{"compound": "a free-standing (100) film of 6 cation layers cut from polar orthorhombic (Pca21) Hf0.5Zr0.5O2", "system": "polar axis c, Hf and Zr in alternate planes, 1×2 cell, bare, doped with 1 Be for Hf and 1 O vacancy per 51 Å² cell, dopants in the second cation layer at the face with the lower vacuum level before doping", "method": "one-shot HSE06 on r2SCAN+rVV10 orbitals and geometries", "remark": "not checked against measurements; the doped film is only metastable", "dopant solution energy per Be atom, wurtzite BeO consumed and monoclinic HfO2 released [eV per Be]": 1.227}